DFT results

Compound & Symmetry & Method & Magnetization M [μ_B/atom] \\
\hline
Li₂MgSn & F4̄3m & r2SCAN & 0.00 \\
Na₂Zn₂AlAs₃ & P6₃mc & PBE & 0.00 \\
Th₂ReTcAl₂ & C2/m & r²SCAN+rVV10 & 0.00 \\
BiMgI₂ & R3̄m & r²SCAN+rVV10 & 0.00 \\
AlOI & Pmmn & r²SCAN+rVV10 & 0.00 \\
NaCa₄(BO₃)₃ & Ama2 & r2SCAN & 0.00 \\
PbBrCl & P2₁/m & r2SCAN & 0.00 \\
GaSeBr & P6₃mc & HSE06+D3 & 0.00 \\
Na4WO5 & P-1 & HSE06 & 0.00 \\
Rb₂Cd₃O₄ & C2/c & r2SCAN & 0.00 \\
LiBeN & Pnma & r²SCAN+rVV10 & 0.00 \\
GaSi₃P₄ & P4₃32 & r²SCAN+rVV10 & 0.00 \\
CuAlTe2 & I-42d & r2SCAN & 0.00 \\
KMo₂S₄ & P1̄ & r2SCAN & 0.00 \\
NaPbF₃ & R3c & r2SCAN & 0.00 \\
Hg₂AsI & Pmma & r²SCAN+D4 & 0.00 \\
LaTiO₃F & Pnma & r2SCAN & 0.00 \\
TiTcRuSb & F4̄3m & r²SCAN+rVV10 & 0.00 \\
Ti₂Re & P3̄m1 & r2SCAN & 0.00 \\
PbPdO2 & Imma & HSE06 & 0.00 \\
Ru₄CuGa₃ & Im3̄m & PBE & 0.00 \\
H₅IO₃ & P2₁ & r²SCAN+D4 & 0.00 \\
GeIr2Se2S & Pc & r²SCAN+rVV10 & 0.00 \\
AgTeS & Pmn2₁ & r2SCAN & 0.00 \\
Li4Ge5O12 & C2/c & r2SCAN & 0.00 \\
MnBe₂Al₂ & P1̄ & r2SCAN & 0.00 \\
AuTh₂N₂ & P3̄m1 & r2SCAN & 0.00 \\
Li2CdSiTe4 & I-4 & r2SCAN & 0.00 \\
BaMgH₂F₂ & Cmc2₁ & r²SCAN+rVV10 & 0.00 \\
Sr₂CdZnO₄ & Cm & r2SCAN & 0.00 \\
TcOsAl₂ & P4/mmm & PBEsol & 0.00 \\
Pb₂InSe₂Br & P3m1 & r²SCAN+rVV10 & 0.00 \\